Relaxed structures from a DFT study of Si on In's site at the perfect screw dislocation in InP (F-43m)

They can include metastable forms and reference structures, such as a clean host or a free molecule. Learned potentials proposed many of the starting structures, and made any amorphous part.

The defect in the dipole's cell (In287P288Si, charge -1), relaxed in r2SCAN:
576
Lattice="22.1075 -20.4519 2.0873 21.4886 20.4519 -2.0897 0 0 16.707" pbc="T T T"
In 31.322 10.631 -1.01
P 14.398 9.727 -0.819
P 28.899 9.827 -0.789
In 14.392 7.173 -0.719
P 19.251 6.373 -0.553
P 26.494 6.423 -0.599
P 21.649 9.804 -0.572
In 16.805 10.594 -0.647
In 24.058 10.677 -0.61
P 16.807 13.147 -0.615
In 26.461 14.11 -0.632
In 21.657 7.248 -0.527
P 24.052 13.236 -0.536
In 19.208 14.025 -0.51
P 19.19 16.578 -0.346
In 21.583 17.466 -0.318
In 42.353 0.417 0.03
P 21.486 20.012 -0.017
In 35.05 0.337 0.074
In 6.016 0.5 0.112
P 26.81 -3.742 0.388
In 14.7 -3.079 0.409
Si 31.23 0.617 0.367
P 5.915 3.04 0.417
In 29.246 -2.871 0.489
In 37.423 3.763 0.491
P 12.348 -4.052 0.74
P 35.036 2.869 0.742
In 8.324 3.854 0.675
P 31.643 -7.191 0.823
In 12.285 -6.571 0.825
P 8.329 6.421 0.773
In 32.556 7.21 0.939
P 10.751 9.784 0.995
P 32.551 9.778 1.042
In 10.747 7.22 1.116
P 9.838 -7.258 1.193
In 34.043 -6.328 1.2
P 34.006 -3.748 1.24
In 13.176 10.596 1.229
P 30.112 6.49 1.265
In 27.694 10.698 1.325
P 13.23 2.888 1.37
In 30.101 3.962 1.401
P 15.618 6.333 1.403
P 27.696 13.263 1.419
P 11.149 -0.615 1.519
In 18.027 7.2 1.521
In 25.281 7.281 1.49
P 18.023 9.756 1.457
P 25.279 9.84 1.467
In 20.429 10.631 1.519
In 15.588 13.994 1.464
P 4.944 -3.783 1.649
In 36.436 -3.042 1.637
In 7.341 -2.877 1.57
In 15.629 3.776 1.57
P 22.873 6.406 1.568
P 20.422 13.187 1.575
In 22.825 14.064 1.572
P 20.492 2.965 1.724
P 27.719 3.03 1.654
In 22.892 3.85 1.717
P 22.795 16.617 1.751
P 25.365 -0.41 2.031
In 13.46 0.38 1.997
In 20.595 0.42 2.036
In 27.739 0.47 1.957
P 18.202 -0.469 2.097
P 36.348 -0.504 2.094
In 38.745 0.39 2.131
In 2.375 0.457 2.09
P 7.234 -0.355 2.176
P 20.801 -17.485 2.417
In 23.2 -16.598 2.419
P 23.116 -3.83 2.372
In 18.286 -3.018 2.373
In 25.521 -2.946 2.42
P 15.886 -3.898 2.522
P 38.667 2.93 2.538
In 4.714 3.88 2.523
P 23.181 -14.041 2.567
In 18.331 -13.255 2.618
In 25.589 -13.168 2.64
In 20.741 -9.82 2.612
P 20.737 -7.262 2.552
In 23.146 -6.383 2.552
P 15.923 -14.125 2.738
P 18.332 -10.695 2.674
P 25.594 -10.606 2.663
P 28.014 -7.163 2.701
In 15.895 -6.454 2.665
P 30.486 -3.738 2.681
In 11.038 -3.022 2.699
In 28.003 -9.724 2.797
P 9.551 3.123 2.834
In 13.485 -9.868 2.895
P 13.491 -7.31 2.927
In 30.44 -6.314 2.873
In 33.805 3.816 2.887
P 33.785 6.377 2.993
In 9.483 0.588 3.089
In 31.204 0.694 3.131
In 31.333 10.667 3.167
P 35.29 -7.303 3.267
In 8.628 -6.333 3.324
P 11.984 6.345 3.257
In 32.886 -3.001 3.429
In 11.988 3.775 3.383
In 28.897 7.308 3.389
P 14.39 9.748 3.359
P 28.905 9.864 3.397
P 8.664 -3.758 3.522
P 31.363 3.2 3.457
In 14.397 7.19 3.46
In 16.803 10.598 3.532
In 26.46 14.098 3.54
P 19.243 6.356 3.628
P 26.49 6.447 3.578
P 21.647 9.794 3.607
In 24.056 10.669 3.569
P 16.801 13.153 3.564
P 24.051 13.226 3.641
P 37.695 -3.908 3.696
P 16.852 2.919 3.711
In 26.494 3.892 3.718
In 21.65 7.236 3.652
In 19.204 14.028 3.67
In 40.086 -3.022 3.844
In 3.704 -2.948 3.786
P 24.099 3.008 3.823
In 19.262 3.799 3.788
P 19.181 16.582 3.839
In 21.576 17.469 3.868
P 21.806 -0.443 4.134
P 29.014 -0.346 4.05
In 16.898 0.381 4.125
In 24.182 0.461 4.103
P 14.458 -0.489 4.244
P 40.021 -0.475 4.157
P 3.531 -0.414 4.17
In 42.402 0.417 4.191
P 21.473 20.014 4.189
In 35.278 0.39 4.268
In 5.904 0.457 4.252
In 21.9 -2.988 4.439
P 24.422 -17.448 4.488
In 19.58 -16.645 4.536
P 19.501 -3.873 4.47
In 19.525 -6.426 4.637
P 26.75 -3.775 4.557
In 14.637 -3.034 4.584
In 29.156 -2.873 4.633
P 32.94 -0.591 4.591
P 5.939 3.019 4.597
P 19.557 -14.086 4.69
P 26.801 -14.017 4.735
In 21.963 -13.208 4.664
P 21.96 -10.649 4.703
In 24.37 -9.774 4.738
P 17.121 -7.299 4.739
P 24.366 -7.214 4.662
In 37.434 3.778 4.677
In 17.124 -9.855 4.778
In 26.778 -6.334 4.756
In 14.718 -13.271 4.861
In 29.209 -13.163 4.915
P 14.719 -10.717 4.943
P 29.211 -10.608 4.902
P 12.196 -3.779 4.889
P 35.036 2.899 4.891
In 8.323 3.964 4.896
P 31.642 -7.245 5.007
In 12.233 -6.373 4.993
P 8.313 6.496 4.964
In 31.634 -9.802 5.131
In 32.541 7.232 5.123
P 10.753 9.785 5.177
P 32.547 9.796 5.219
In 10.753 7.227 5.292
P 9.835 -7.215 5.373
In 34.09 -6.552 5.367
P 34.154 -4.032 5.409
In 13.179 10.578 5.438
P 30.11 6.47 5.456
In 27.682 10.706 5.511
P 13.213 2.827 5.585
In 30.095 3.916 5.574
P 15.608 6.316 5.585
P 18.018 9.752 5.634
P 25.274 9.836 5.649
P 27.68 13.26 5.604
In 7.364 -2.922 5.723
P 22.87 6.406 5.748
In 18.02 7.192 5.7
In 25.276 7.278 5.676
In 20.428 10.629 5.697
In 15.588 13.985 5.653
In 22.83 14.067 5.75
P 4.952 -3.8 5.822
In 36.503 -3.081 5.803
P 27.7 3.049 5.809
In 15.615 3.751 5.763
P 20.423 13.187 5.753
P 20.493 2.964 5.902
In 22.892 3.851 5.9
P 22.804 16.623 5.927
In 9.458 0.552 6.043
In 27.764 0.502 6.09
P 18.196 -0.481 6.196
P 36.548 -0.549 6.23
P 25.374 -0.397 6.212
In 20.58 0.416 6.18
P 7.117 -0.414 6.307
In 38.882 0.387 6.302
In 2.373 0.453 6.311
In 13.359 0.345 6.433
In 18.272 -3.025 6.534
P 20.809 -17.489 6.596
In 23.205 -16.606 6.595
P 23.11 -3.829 6.557
In 25.511 -2.934 6.602
P 23.183 -14.049 6.744
P 20.734 -7.26 6.737
In 23.142 -6.384 6.735
P 15.875 -3.908 6.655
P 38.683 2.919 6.709
In 4.711 3.876 6.678
In 18.339 -13.249 6.799
In 25.589 -13.175 6.82
P 25.583 -10.619 6.839
In 20.742 -9.818 6.795
In 15.894 -6.462 6.826
P 30.402 -3.802 6.803
P 15.931 -14.113 6.925
P 18.334 -10.689 6.86
P 27.989 -7.205 6.871
P 32.901 -0.584 6.865
In 13.483 -9.86 7.036
In 27.997 -9.762 6.971
P 13.48 -7.302 7.025
In 30.409 -6.359 7.039
P 9.54 2.989 6.966
In 11.045 -3.128 7.133
In 33.733 3.781 7.062
P 33.766 6.352 7.16
In 32.833 -3.108 7.347
P 11.968 6.343 7.433
In 31.323 10.649 7.353
P 35.293 -7.328 7.506
In 8.609 -6.352 7.518
In 11.939 3.778 7.537
P 11.153 -0.611 7.612
P 31.316 3.046 7.598
In 14.39 7.175 7.643
In 28.888 7.314 7.56
P 14.392 9.731 7.552
P 28.895 9.863 7.577
P 8.616 -3.793 7.737
In 16.801 10.594 7.713
In 26.465 14.104 7.73
P 19.255 6.372 7.808
P 26.489 6.435 7.758
In 21.663 7.245 7.835
P 21.653 9.802 7.788
In 24.062 10.676 7.751
P 16.799 13.148 7.751
P 24.054 13.234 7.823
In 19.201 14.025 7.848
P 37.689 -3.918 7.905
P 16.888 2.931 7.895
In 26.508 3.877 7.912
In 40.075 -3.028 8.035
In 3.717 -2.94 7.959
P 24.104 3.004 8.004
In 19.286 3.819 7.97
P 19.177 16.577 8.023
In 21.573 17.462 8.044
P 28.859 -0.435 8.211
In 35.101 0.321 8.18
P 21.76 -0.438 8.314
In 17.111 0.404 8.304
In 24.152 0.453 8.272
P 14.776 -0.532 8.399
P 39.991 -0.488 8.397
P 3.616 -0.401 8.36
In 42.367 0.412 8.399
In 31.187 0.585 8.387
P 21.472 20.006 8.362
In 6.016 0.497 8.471
P 19.477 -3.867 8.646
In 21.881 -2.985 8.616
P 24.416 -17.449 8.673
In 19.587 -16.641 8.715
P 26.73 -3.808 8.726
In 21.965 -13.214 8.84
P 24.356 -7.23 8.84
In 19.51 -6.423 8.816
In 14.705 -3.074 8.766
In 29.144 -2.939 8.816
P 5.915 3.037 8.775
In 37.39 3.731 8.831
P 19.561 -14.087 8.868
P 26.802 -14.02 8.915
P 21.958 -10.657 8.881
In 24.366 -9.785 8.918
P 17.101 -7.292 8.919
In 26.766 -6.359 8.93
In 14.694 -13.262 9.038
In 17.107 -9.853 8.957
P 34.987 2.817 9.018
In 8.324 3.854 9.031
In 29.204 -13.148 9.127
P 14.69 -10.695 9.119
P 29.21 -10.597 9.094
P 12.353 -4.045 9.095
P 8.328 6.42 9.131
P 31.629 -7.234 9.179
In 12.29 -6.563 9.182
In 31.638 -9.792 9.313
In 32.556 7.221 9.303
P 10.747 9.787 9.358
P 32.554 9.787 9.402
In 34.039 -6.415 9.528
P 34.043 -3.854 9.513
In 10.746 7.223 9.475
P 9.841 -7.244 9.551
P 30.115 6.498 9.625
In 13.165 10.622 9.597
P 13.231 2.891 9.727
In 30.129 3.963 9.709
In 27.699 10.692 9.707
P 15.616 6.339 9.764
P 18.02 9.76 9.815
P 25.282 9.839 9.829
P 27.7 13.258 9.785
In 15.564 14.019 9.817
In 7.343 -2.879 9.927
P 11.152 -0.613 9.876
In 15.629 3.78 9.929
P 22.881 6.402 9.931
In 18.026 7.203 9.877
In 25.289 7.28 9.857
In 20.427 10.633 9.874
P 20.418 13.188 9.932
In 22.822 14.063 9.929
P 4.946 -3.788 10.009
In 36.438 -3.026 9.964
P 27.743 3.013 9.977
P 20.504 2.963 10.089
In 22.907 3.844 10.088
P 22.791 16.616 10.108
In 27.703 0.443 10.297
P 36.233 -0.501 10.357
P 25.326 -0.422 10.393
In 13.462 0.383 10.354
In 20.612 0.418 10.417
P 18.214 -0.467 10.463
P 7.237 -0.357 10.534
In 38.654 0.365 10.459
In 2.363 0.453 10.456
P 23.102 -3.84 10.728
In 18.291 -3.018 10.735
P 20.799 -17.491 10.781
In 23.198 -16.603 10.779
In 25.507 -2.956 10.777
P 23.176 -14.048 10.926
P 20.727 -7.271 10.908
In 23.134 -6.392 10.91
P 15.89 -3.896 10.88
P 38.625 2.907 10.887
In 4.712 3.879 10.88
In 18.32 -13.271 10.973
In 25.583 -13.179 10.998
P 18.325 -10.708 11.029
P 25.583 -10.621 11.019
In 20.733 -9.83 10.969
P 27.993 -7.193 11.05
In 15.898 -6.452 11.023
P 30.445 -3.787 10.963
P 15.911 -14.149 11.084
In 11.04 -3.021 11.056
In 27.991 -9.744 11.153
In 30.412 -6.333 11.217
In 31.367 0.533 11.227
P 9.552 3.126 11.19
In 33.776 3.747 11.231
In 13.489 -9.863 11.255
P 13.494 -7.306 11.284
P 33.781 6.323 11.333
In 9.485 0.59 11.444
In 31.334 10.652 11.532
In 32.867 -2.966 11.581
P 11.983 6.352 11.614
P 35.261 -7.273 11.653
In 8.63 -6.335 11.686
P 31.354 3.053 11.735
In 11.987 3.781 11.738
P 14.381 9.77 11.722
In 14.392 7.208 11.817
In 28.926 7.254 11.78
P 28.916 9.823 11.771
P 8.667 -3.759 11.879
P 26.505 6.43 11.938
In 16.796 10.614 11.884
In 24.055 10.667 11.927
P 16.786 13.17 11.914
In 26.459 14.097 11.898
P 19.244 6.355 11.982
In 21.651 7.236 12.006
P 21.647 9.794 11.961
P 24.051 13.225 11.995
In 19.192 14.038 12.021
P 37.646 -3.882 12.062
In 3.701 -2.951 12.142
P 16.855 2.917 12.065
In 19.264 3.798 12.145
In 26.542 3.873 12.057
In 40.044 -3.015 12.202
P 24.138 2.999 12.187
P 19.161 16.592 12.19
In 21.56 17.472 12.218
P 29.086 -0.336 12.322
P 39.931 -0.47 12.514
P 3.532 -0.416 12.528
P 21.846 -0.439 12.516
In 16.899 0.38 12.483
In 42.331 0.41 12.548
In 24.24 0.452 12.503
P 21.452 20.018 12.528
P 14.459 -0.491 12.6
In 35.052 0.251 12.609
In 5.903 0.457 12.608
P 24.419 -17.452 12.848
P 19.51 -3.874 12.83
In 21.911 -2.988 12.804
P 32.782 -0.781 12.753
In 19.543 -16.661 12.889
P 26.772 -3.773 12.896
In 14.637 -3.037 12.941
In 29.188 -2.848 12.933
P 19.541 -14.1 13.047
In 21.949 -13.216 13.02
P 24.366 -7.216 13.016
In 19.526 -6.43 12.996
P 5.942 3.02 12.952
In 37.373 3.73 13.035
P 26.802 -14.017 13.092
P 21.953 -10.656 13.06
In 17.119 -9.866 13.133
In 24.364 -9.775 13.093
P 17.121 -7.308 13.095
In 26.778 -6.328 13.103
In 14.706 -13.299 13.212
P 12.196 -3.784 13.245
P 34.985 2.808 13.236
In 29.21 -13.157 13.273
P 14.715 -10.74 13.297
P 29.212 -10.602 13.26
In 8.324 3.97 13.251
P 8.316 6.503 13.32
P 31.639 -7.218 13.359
In 12.233 -6.38 13.352
In 31.632 -9.773 13.488
In 32.548 7.171 13.477
P 10.752 9.805 13.532
In 10.754 7.244 13.647
P 32.547 9.746 13.574
P 9.836 -7.228 13.733
In 34.068 -6.438 13.75
P 34.059 -3.917 13.766
P 30.149 6.321 13.829
In 13.17 10.623 13.797
P 13.211 2.827 13.936
In 30.174 3.716 13.942
P 15.607 6.316 13.931
In 27.684 10.694 13.864
In 18.017 7.197 14.048
In 25.279 7.267 14.027
P 18.017 9.756 13.979
P 25.275 9.827 14.002
In 20.425 10.634 14.045
P 27.679 13.251 13.958
In 15.579 14.006 14.009
In 7.365 -2.923 14.077
In 15.612 3.751 14.111
P 22.871 6.403 14.1
P 20.422 13.192 14.097
In 22.828 14.07 14.098
P 4.953 -3.801 14.176
In 36.427 -3.047 14.177
P 27.732 3.028 14.172
In 22.905 3.849 14.246
P 20.502 2.963 14.254
P 22.804 16.627 14.27
In 27.95 0.494 14.433
In 9.458 0.553 14.396
In 20.588 0.414 14.539
P 18.203 -0.484 14.551
P 25.517 -0.385 14.602
P 36.381 -0.521 14.651
P 7.12 -0.415 14.659
In 38.744 0.361 14.667
In 2.357 0.456 14.657
In 13.353 0.344 14.784
P 20.786 -17.492 14.946
In 23.187 -16.609 14.946
P 23.145 -3.818 14.917
In 18.273 -3.029 14.889
P 15.875 -3.917 15.01
In 25.558 -2.929 14.953
In 4.709 3.881 15.028
P 23.18 -14.05 15.097
P 20.743 -7.26 15.093
In 23.154 -6.376 15.091
P 30.418 -3.736 15.145
P 38.657 2.91 15.064
In 18.315 -13.267 15.156
In 25.587 -13.168 15.173
P 18.328 -10.703 15.215
P 25.59 -10.609 15.192
In 20.737 -9.821 15.151
P 28.007 -7.176 15.221
In 15.889 -6.473 15.181
P 15.908 -14.15 15.28
In 28.002 -9.737 15.324
P 9.541 2.99 15.318
In 13.476 -9.885 15.39
P 13.477 -7.323 15.38
In 30.423 -6.296 15.386
In 33.733 3.644 15.445
In 11.042 -3.132 15.485
P 33.737 6.251 15.523
In 32.8 -2.865 15.734
P 32.807 -0.313 15.831
P 11.969 6.344 15.782
P 35.273 -7.276 15.876
In 8.607 -6.358 15.872
In 11.939 3.779 15.888
In 28.904 7.269 15.885
P 11.149 -0.615 15.964
P 8.614 -3.798 16.09
P 31.302 2.79 16.143
P 16.885 2.93 16.241
P 37.666 -3.898 16.258
In 3.716 -2.934 16.307
In 19.281 3.822 16.312
In 26.518 3.867 16.263
In 40.056 -3.021 16.392
P 24.111 3.001 16.353
In 17.101 0.402 16.648
In 24.193 0.451 16.611
P 14.769 -0.537 16.747
P 39.971 -0.477 16.728
P 3.616 -0.395 16.699
P 21.791 -0.435 16.662
P 29.159 -0.294 16.657
P 24.413 -17.445 17.02
P 19.486 -3.868 16.998
In 21.892 -2.983 16.965
In 19.562 -16.649 17.065
P 19.557 -14.09 17.221
In 21.963 -13.208 17.191
P 21.969 -10.647 17.234
P 24.389 -7.201 17.194
In 19.508 -6.427 17.168
P 26.806 -14.012 17.266
In 17.093 -9.87 17.31
In 24.379 -9.763 17.269
P 17.098 -7.304 17.272
In 26.805 -6.31 17.281
In 14.664 -13.31 17.394
P 29.219 -10.578 17.445
In 29.208 -13.133 17.479
P 14.677 -10.732 17.473
In 31.645 -9.758 17.665
